ordered K0.5Na0.5MgF3 (space group Fm-3m) was studied in hybrid DFT (HSE06), where its theoretical lowest direct bandgap equals 8.69 eV, its ρ_calc equals 3.01 g/cc and its E_hull (compound itself excluded from the hull) equals 26 meV per atom.

Li7Pt2As3 (space group Imm2) was studied in DFT (r2SCAN), where its bulk modulus B0 equals 59 GPa.

Within DFT (r2SCAN), TiCrGe (space group P-62m) (non-spin-polarized) is found to have a G-modulus of 59 GPa and a modulus of elasticity in tension of 158 GPa.

Within DFT (PBE), MnTa2O6 (space group C2/m) is found to have an E_form of -2.49 eV atom⁻¹.

CmRu2Si2 (space group I4/mmm) was studied in DFT (r2SCAN) (remark: the magnetic order is undecided), where its maximum local magnetic moment equals 6.90 μB, its magnetization equals 0.98 T, its absolute spin polarisation at the Fermi level equals 14 % and its ferromagnetic stabilization energy relative to the lowest competing magnetic order equals 1 meV per magnetic atom.

NaTl2Bi (space group P4/mmm) was studied in DFT (PBEsol), where its E_form equals -0.14 eV atom⁻¹.

Li2CuF4 (space group P2_1/c) was studied in DFT (PBEsol), where its frontier d-band width equals 0.38 eV, its maximum hopping amplitude t_max of the frontier d bands equals 0.032 eV, its electronic dimensionality from the connectivity of the dominant hopping integrals equals 3 and its energy spread of the frontier d-orbital levels equals 0.00 eV.

Within r2SCAN+rVV10, Nd3Cu3Sb4 (space group I-43d) is found to have a ρ_calc of 8.08 g/cc and an E_hull (compound itself excluded from the hull) of -9 meV per atom.

TlTiF4 (space group Imma) was studied in DFT (r2SCAN), where its E_form equals -3.07 eV atom⁻¹.

CaSnS2 (space group Pmmn) was studied in vdW-DF-cx, where its E_form equals -1.35 eV atom⁻¹.

MnPdF4 (space group I4_1md) was studied in r2SCAN+U, where its theoretical lowest direct bandgap equals 1.57 eV.

Lu4Co4Al3 (space group Pm) was studied in DFT (r2SCAN), where its ρ_calc equals 8.59 g/cc, its E_coh per atom equals 4.45 eV atom⁻¹ and its density of states at the Fermi energy equals 0.584 per eV per atom.

Within hybrid DFT (HSE06), CsAuI4 (space group P2_1/c) is found to have a theoretical lowest direct bandgap of 1.79 eV.

Within a learned potential, CsCoO2 (space group C2/c) is found to have an energy of the lowest competing structure from a structure search relative to this crystal (both relaxed with an MLIP only) of -65 meV per atom.

Cu4Rh5O10 (space group C2/m) was studied in DFT (r2SCAN), where its ρ_calc equals 6.62 g/cc, its E_hull (compound itself excluded from the hull) equals 37 meV per atom, its E_coh per atom equals 4.54 eV atom⁻¹ and its density of states at the Fermi energy equals 0.27 per eV per atom.

Within DFT (r2SCAN), CaLa2MgAl2 (space group Amm2) is found to have a ρ_calc of 3.56 g/cc, an E_hull (compound itself excluded from the hull) of 66 meV per atom, an E_coh per atom of 3.42 eV atom⁻¹ and a density of states at the Fermi energy of 0.75 per eV per atom.

Within r2SCAN+U, NbVF6 (space group P-1) is found to have an energy difference ΔE = E(AFM) − E(FM) with both states in the same structure of 3.9 meV per magnetic atom, a change in ferromagnetic stabilization energy per 1% increase in volume of -0.14 meV per magnetic atom, a volume change on going from antiparallel to parallel spin order of -0.37 %, a FM/AFM ratio of local magnetic moment magnitudes of 1.01, an absolute change in E_AFM − EFM at ΔV/V = +1% of 0.14 meV per magnetic atom and a magnitude of ΔV/V needed to equalise the energies of the two magnetic phases of 11.6 %.

Within r2SCAN+U, Ba3Fe3O6(BO3)2 (space group R-3m) (remark: the magnetic order is undecided) is found to have a net magnetization of 0.40 μB per atom.

Within DFT (r2SCAN), CdRhF7 (space group Cmcm) is found to have a net magnetization of 0.00 μB per atom.

TlCdBr3 (space group Pnma) was studied in DFT (r2SCAN), where its E_form equals -1.05 eV atom⁻¹.

HgIBr (space group Cm) was studied in r2SCAN+rVV10, where its E_form equals -0.43 eV atom⁻¹.

Within r2SCAN+D4, N2S3Br2 (space group P2_1) is found to have a ρ_calc of 2.86 g/cc and an E_hull (compound itself excluded from the hull) of 346 meV per atom.

Within r2SCAN+rVV10, SbTeI (space group P3m1) is found to have a frequency of the lowest-lying optic mode at the zone centre of 65 cm-1 and a highest Γ-point phonon frequency including LO–TO splitting of 184 cm-1.

Fe2Cr3O12 (space group Pbcn) was studied in r2SCAN+U, where its atomic volume equals 14.7 Å³/atom.

YBO3 (space group Cm) (no spin) was studied in DFT (r2SCAN), where its ρ_calc equals 4.56 g/cc and its E_coh per atom equals 7.06 eV atom⁻¹.

Within r2SCAN+D4, ZrCl2 (space group C2/m) is found to have a maximum local magnetic moment of 0.11 μB, a magnetization of 0.00 T, an absolute spin polarisation at the Fermi level of 40 % and a ferromagnetic stabilization energy relative to the lowest competing magnetic order of 14.2 meV per magnetic atom.

Within DFT (r2SCAN), LiFe(CN2)2 (space group Pnnm) is found to have an atomic volume of 10.4 Å³/atom.

HfCuAl (space group Cmcm) was studied in DFT (r2SCAN), where its E_form equals -0.40 eV atom⁻¹.

Within a fit to the RPA's screening (on r2SCAN's bands), RaSr2I6 (space group P31m) is found to have an inverse range of the dielectric screening of 1.18 Å⁻¹.

ThHfO4 (space group I4_1/a) was studied in hybrid DFT (HSE06), where its theoretical lowest direct bandgap equals 6.65 eV, its ρ_calc equals 9.82 g/cc and its E_hull (compound itself excluded from the hull) equals 74 meV per atom.

Within DFT (PBE), Li14Al2Si3 (space group R3m) is found to have a net magnetization of 0.00 μB per atom.

Mn3Co6Ge2As (space group P-3m1) was studied in DFT (r2SCAN), where its E_form equals -0.25 eV atom⁻¹.